First-principles data

| Crystal | Case | Theory | Remark | log10 uptake-rate ratio, Co(0001) over HfO$_2$, at 550 °C (lower bound) | Upper limit of log10 of the uptake rate on Co(0001) over that on HfO$_2$ at 550 °C |
|---|---|---|---|---|---|
| Co(0001) (clean) vs. a-HfO$_2$ (6.7 OH nm⁻²) | initial uptake of MoO2Cl2 after the inhibitor 3-hexyne (100 Pa; a layer with a one-molecule gap in each cell wherever it stays), under 10 Pa of precursor | transition-state theory on r2SCAN+rVV10 (no better than guessing on published processes) | this method missed its lab check on sticking probabilities; first steps on ideal surfaces, not a film's selectivity; one patch of a glass that a learned potential made; the limits are for a further step that takes 1 s or no time; this approach missed its lab check on selectivity; uptake on Co(0001) may be too high | -1.0 | 0.0 |